First-principles data

| compound | symmetry | system | functional | remark | extrinsic diffusion activation energy (fixed vacancy concentration) [eV] |
|---|---|---|---|---|---|
| TiSi2 | No. 63 | Sn diffusing by the vacancy mechanism, replacing silicon, paired with a silicon vacancy, with a < c < b | RPBE on r2SCAN geometries | the same calculation in r2SCAN missed its lab check | 0.48 |
| MoP | No. 187 | La diffusing by the vacancy mechanism, replacing molybdenum, with a molybdenum-site vacancy as its partner | RPBE on r2SCAN geometries | the same calculation in r2SCAN missed its lab check; a structure wasn't relaxed in its final electronic state; a saddle isn't fully relaxed; an upper bound | 3.30 |
| AlV2C | No. 194 | Ni diffusing by the vacancy mechanism, replacing aluminum, with an aluminum-site vacancy as its partner | optB86b-vdW on r2SCAN geometries | the same calculation in r2SCAN missed its lab check | 0.91 |
| ScAl | Pm-3m | Mo migration by the vacancy mechanism, starting from Mo on Sc's site and a vacancy of Sc, whose lowest pair has Mo moved to Al's site | PBEsol on r2SCAN geometries | the same calculation in r2SCAN missed its lab check; the whole cell distorts, so it may depend on the cell's size | 1.36 |
| WSi2 | No. 139 | Ge diffusing by the vacancy mechanism, replacing silicon, with a silicon-site vacancy as its partner | r2SCAN | this method missed its lab check; may not be converged with the cell's size | 0.59 |
| Al3Nb | No. 139 | Y diffusing by the vacancy mechanism, replacing aluminum, with an aluminum-site vacancy as its partner | RPBE on r2SCAN geometries | the same calculation in r2SCAN missed its lab check | 1.30 |
| Ti3SiC2 | No. 194 | Cr diffusing by the vacancy mechanism, replacing silicon, with a silicon-site vacancy as its partner | optB86b-vdW on r2SCAN geometries | the same calculation in r2SCAN missed its lab check | 0.79 |
| CuAl2 | I4/mcm | Ir migration by the vacancy mechanism, starting from Ir on Al's site and a vacancy of Al, whose lowest pair has Ir moved to Cu's site | PBEsol on r2SCAN geometries | the same calculation in r2SCAN missed its lab check; a lower, disordered structure isn't counted | 0.79 |
| ZrN | No. 225 | Sb diffusing by the vacancy mechanism, replacing nitrogen, with a nitrogen-site vacancy as its partner | RPBE on r2SCAN geometries | the same calculation in r2SCAN missed its lab check | 2.66 |
| Mo3Al | Pm-3n | K migration by the vacancy mechanism, on Mo's site, paired with a vacancy of Mo | RPBE on r2SCAN geometries | the same calculation in r2SCAN missed its lab check | 1.92 |
| TiC | Fm-3m | Hf migration by the vacancy mechanism, on Ti's site, paired with a vacancy of Ti | PBEsol on r2SCAN geometries | the same calculation in r2SCAN missed its lab check; a lower path may be missing | 6.22 |
| TaTiN2 | No. 141 | Au diffusing by the vacancy mechanism, atomically ordered alloy, impurity substituting for nitrogen and paired with a vacant nitrogen site | r2SCAN | this method missed its lab check | 2.57 |
| Al3Ti | No. 139 | Re diffusing by the vacancy mechanism, starting from Re_Al + V_Al, lowest-energy pair with Re moved to the Ti site | RPBE on r2SCAN geometries | the same calculation in r2SCAN missed its lab check | 0.86 |
| IrSi | No. 62 | Rh diffusing by the vacancy mechanism, Ir sublattice, paired with V_Ir, lattice parameters b < a < c | optB86b-vdW on r2SCAN geometries | the same calculation in r2SCAN missed its lab check; an upper bound | 2.65 |
| NiSi2 | Fm-3m | Bi migration by the vacancy mechanism, on Si's site, paired with a vacancy of Si | RPBE on r2SCAN geometries | the same calculation in r2SCAN missed its lab check; an upper bound | 0.58 |
| AlTiN2 | No. 141 | In diffusing by the vacancy mechanism, atomically ordered alloy, impurity substituting for nitrogen and paired with a vacant nitrogen site | r2SCAN | this method missed its lab check; an upper bound | 1.78 |
| AlIr | No. 221 | Au diffusing by the vacancy mechanism, replacing aluminum, with an aluminum-site vacancy as its partner | RPBE on r2SCAN geometries | the same calculation in r2SCAN missed its lab check; may not be converged with the cell's size | 2.36 |
| Ni3Si | No. 221 | Mo diffusing by the vacancy mechanism, replacing nickel, with a nickel-site vacancy as its partner | r2SCAN | this method missed its lab check; an upper bound | 0.82 |
| VN | No. 187 | Cd diffusing by the vacancy mechanism, replacing vanadium, with a vanadium-site vacancy as its partner | r2SCAN | this method missed its lab check; a structure wasn't relaxed in its final electronic state | 1.83 |
| NbN | No. 187 | Re diffusing by the vacancy mechanism, replacing niobium, with a niobium-site vacancy as its partner | optB86b-vdW on r2SCAN geometries | the same calculation in r2SCAN missed its lab check | 2.98 |
| Nb4N3 | I4/mmm | Si migration by the vacancy mechanism, on Nb's site, paired with a vacancy of Nb | RPBE on r2SCAN geometries | the same calculation in r2SCAN missed its lab check | 3.03 |
| RuSi | Pm-3m | Ti migration by the vacancy mechanism, on Ru's site, paired with a vacancy of Ru | RPBE on r2SCAN geometries | the same calculation in r2SCAN missed its lab check; an upper bound; sensitive to the numerical settings | 3.19 |
| Pd2Si | No. 189 | Be diffusing by the vacancy mechanism, replacing palladium, with a palladium-site vacancy as its partner | r2SCAN | this method missed its lab check; the whole cell distorts, so it may depend on the cell's size | 0.87 |
| TiSi | No. 62 | Ir diffusing by the vacancy mechanism, substituting for Si, with an Si vacancy partner, cell setting b < c < a | PBEsol on r2SCAN geometries | the same calculation in r2SCAN missed its lab check; an upper bound | 2.31 |